First-principles data

According to r²SCAN+U, Li2MnWO6 in R3 has an average volume per atom of 9.4 A^3/atom. At the r2SCAN level, ordered Mg$_{1.5}$Zn$_{0.5}$Ga in #72 shows an average volume per atom of 19.1 A^3/atom.